DFT (r2SCAN) run on MnRhPdAl (#119) finished: log moment slope with log volume = 0.38, hydrostatic bulk modulus = 177 GPa